DFT results

When Na3Er3ZrS8 (R-3m) is calculated with r2SCAN, the energy offset between the first and second valence bands is 0.00 eV.
When MnPtCu₄ (C2/m) is calculated with r2SCAN, the free-carrier plasma frequency is 5.25 eV, the √⟨v_F²⟩ is 6.32 ×10⁵ m/s, the product of resistivity and mean free path is 11.8 ×10⁻¹⁶ Ω m², the lowest plasma frequency ωp is 4.38 eV, the highest plasma frequency ωp in any direction is 6.08 eV and the ρλ along the most favorable axis is 9.04 ×10⁻¹⁶ Ω m².
When SrAu₅In₂ (Immm) is calculated with r2SCAN, the V/N is 22.6 Å³/atom.
We ran r2SCAN on Fe₃Pd (P4/mmm) and found that its zz component of the Pd electric-field-gradient tensor in its principal axis system is -2.94 ×10²¹ V/m², its EFG asymmetry (Pd) is 0.00, its abs(CQ) for Pd is 46.9 MHz and its highest nuclear quadrupole resonance frequency of palladium is 14.1 MHz.
We ran r2SCAN on ScZrAg6 (C2/m) and found that its interband part of Im ε(ω) at a photon energy of 0.5 eV is 82, its interband part of Im ε(ω) at a photon energy of 0.75 eV is 52, its interband part of Im ε(ω) at a photon energy of 1 eV is 30, its interband part of Im ε(ω) at a photon energy of 1.25 eV is 18, its interband part of Im ε(ω) at a photon energy of 1.5 eV is 15 and its interband part of Im ε(ω) at a photon energy of 2 eV is 11.
We ran r2SCAN on Mg₈Ir₂Sn (Immm) and found that its V/N is 19.0 Å³/atom.
We ran r2SCAN on La₂SbO₂ (I4/mmm) and found that its G-modulus is 32.3 GPa, its modulus of elasticity is 83.5 GPa, its lateral contraction ratio ν is 0.29, its calculated density is 6.21 g/cm3, its bulk modulus under hydrostatic loading is 66.5 GPa and its universal anisotropy factor AU is 0.39.
We ran r2SCAN on V₄C₃ (R3̄m) and found that its abs. cross section per particle volume (small sphere in water, 400–700 nm) is 12 μm²/μm³ and its abs. cross section per particle volume (small sphere in water, 700–1350 nm) is 3.3 μm²/μm³.
When Mg₂ZnSnF₈ (Cmmm) is calculated with r2SCAN, the formation energy relative to the convex hull is 103 meV per atom, the energy of cohesion is 4.33 eV/atom, the calculated density is 4.13 g/cm3 and the formation enthalpy with spin-orbit coupling is -3.061 eV/atom.
When FeIn₃Ti₂O₁₀ (P2₁) is calculated with r2SCAN+U, the avg. Bader vol. (Fe) is 7.7 Å³, the avg. Bader vol. (In) is 12.0 Å³, the avg. Bader vol. (Ti) is 6.8 Å³ and the avg. Bader vol. (O) is 12.5 Å³.
We ran r2SCAN+rVV10 on Ba₃InSe₄Cl (I4/mcm) and found that its compression modulus is 39 GPa.
When LaOs2Si2 (I4/mmm) is calculated with r2SCAN, the lightness (L*) is 68, the CIE 1976 a* coordinate is -4, the CIELAB b* (+ yellow, − blue) is -1 and the CIELAB chroma C* is 4.